Simulation summary

Calculations on Cl bound to the Si vacancy in WSi$_{2}$ (I4/mmm, no. 139) (Cl next to 5 W and 5 Si) with r2SCAN yield a closest Cl-W contact of 2.40 angstrom, a closest Cl-Si contact of 2.63 angstrom and a distance from Cl to the nearest ideal Si lattice site (vacant) of 0.23 angstrom.
Calculations on a single cobalt adatom at the B-type step edge, with its triangular microfacet, on palladium (111) with RPBE (remark: the same calculation in r2SCAN+rVV10 missed its lab check on metal adatoms; the adatom is metastable, as it's lower once it enters or rearranges the surface; the slab's magnetism may be an artefact) yield a ΔE$_{ads}$ at the bottom of the step, from the free atom (negative for exothermic adsorption) of -3.664 eV.